First-principles data

When In2CdGeN4 [#121] (temperature: 300, grain: 20) is calculated with Boltzmann equation in PET-MAD, on a structure that the potential relaxed and DFT didn't, the Tr(κL)/3 at room temperature (BTE, ML interatomic potential) is 34.48 W m-1 K-1, the highest principal lattice thermal conductivity at room temperature from the Peierls–Boltzmann equation with a machine-learned force field is 35.63 W m-1 K-1, the smallest eigenvalue of κ_lat (ML potential, phonon BTE, T = 300 K) is 32.17 W m-1 K-1, the κph anisotropy ratio (max/min, 300 K, MLFF + BTE) is 1.11, the mean phonon thermal conductivity κph at room temperature for isotopically pure material (Boltzmann transport, machine-learned force field) is 36.54 W m-1 K-1 and the phonon ⟨Γ/ω⟩ at room temperature (MLIP, BTE) is 0.54 %.